orthorhombic Ag₂ZnSnTe₂S₂ [Fmm2, no. 42] was studied in r2SCAN+rVV10, where its elastic constant C11 equals 81.3 GPa, its elastic constant C12 equals 29.6 GPa, its elastic constant C13 equals 41.9 GPa, its elastic constant C22 equals 91.6 GPa, its elastic constant C23 equals 50.3 GPa and its elastic constant C33 equals 69.9 GPa.
Within DFT (r2SCAN), rhombohedral rubidium neptunium zirconium oxide (Rb₂Np₃ZrO₁₂) [R3̄m, no. 166] is found to have an electron effective mass of 3.20 m₀.